Computed values

1. VSnPtSe6 in Cm, no. 8: HSE06+D3(BJ) DOS near EF (about ±0.2 eV) 0.289 states/eV per atom, spin polarization ratio near the Fermi energy 21.84 %, maximum atom-resolved spin moment 1.877 Bohr magnetons
2. CaPtBN in P4/nmm, no. 129, lattice parameters set to CaNiBN values: rMS-RPBEl DOS near EF (about ±0.2 eV) 0.111 states/eV per atom